Computed values

| crystal | case | functional | Y 5s share of the orbital emptied by vertical ionization [%] | Y 4d share of the orbital emptied by vertical ionization [%] | share of the orbital emptied by vertical ionization that lies outside the free atoms' occupied shells [%] | root-mean-square radius of the orbital emptied by vertical ionization [Å] |
|---|---|---|---|---|---|---|
| gaseous Y(SH) | name: (sulfanyl)yttrium | ωB97M-V//ωB97X-D3(BJ) | 81 | 11 | 6 | 2.1 |